Computed values

Hf₄GaAlN₂ in No. 38; PET-MAD-S 1.6 (machine-learned potential); atomic volume 15.6 Å3/atom
FeAlO₄ in No. 109; DFT-PBEsol (remark: not the ground state); calculated electronic gap between occupied and empty levels 0.000 eV
LaLuNi₂Sn in No. 65; DFT-PBEsol; mean density of states in a window of roughly ±0.4 eV centred on EF 0.645 states/eV per atom; ΔH_mix relative to La₂Ni₂Sn (P4/mbm) and Lu₂Ni₂Sn (P4/mbm) 26.15 meV atom⁻¹
zircon-type BiVO₄; evGW0@PBEsol; calculated largest energy gap near the Fermi level 4.833 eV; calculated electronic gap between occupied and empty levels 4.833 eV